Calculated properties

gaseous CoBr(CO), name: bromo(carbonyl)cobalt | ωB97M-V//ωB97X-D3(BJ) (remark: not checked against measurements; unsure, as CCSD(T) disagrees; spin-contaminated) | adiabatic electron affinity EA_ad: 1.67 eV
In dangling bond (back-bonded to two P and one O) near the HfO2/In-terminated InP(001) interface, 0.9 Å into the InP from interface 2, the lower cation-terminated (001) face of InP against HfO2, total charge +1, reaction: In-H + H on an anion → bare In + H2 | HISS (remark: one path at one site in one model; not checked against measurements) | forward reaction barrier: 0.12 eV | reverse energy barrier: 0.79 eV | EFS − EIS: -0.67 eV
Si0.5Ge0.5(100)-p(2×2) (clean, buckled dimers), recoil ejection of Ge from the surface, kick 25° from the outward normal at a random open azimuth to the Ge atom, which has 2 Ge-Ge and 1 Ge-Si bonds to the surface and is outermost, 1.22 nm² cell at 0 K | r2SCAN molecular dynamics (remark: not checked against measurements) | recoil ejection threshold: 6.53 eV | threshold recoil energy / frozen-atom removal energy: 1.19
4H-SiC, Ni interstitial (Ni(i)), net spin 1 μB at charge +1 and 0 μB at charge 0 | r2SCAN (remark: such values missed their lab check) | free-to-bound emission linewidth at 0 K (electron capture in charge state +1): 0.36 eV